Ti5Mo (space group P-1), (001) slab, film 6.6 angstroms in thickness | EAM (force field) | surface energy 1.29 J/m2
TaNb4Mn5 (space group P4/mmm), (101) slab, film 11.9 angstroms in thickness | DFT (r2SCAN) (remark: doubtful: a missing or small moment may come from starting with too little spin, or none) | surface energy 3.47 J/m2